Calculated properties

Q: What does DD-PBE0 on HSE06 geometries give for Mg on Ga's site next to Mg on Ga's site in wurtzite GaN (P63mc) (charge -1, spin 1/2, about Cs symmetry, nucleus: Ga with 4 N at 1.91 to 1.96 Å, 3.7 Å from the atom with the most spin, mean of 2 alike) (remark: the isotropic part lacks core polarization)?
A: The isotropic ⁶⁹Ga hyperfine coupling a is -8.56 MHz and the axial ⁶⁹Ga hyperfine coupling b (A∥ = a + 2b) is 0.28 MHz.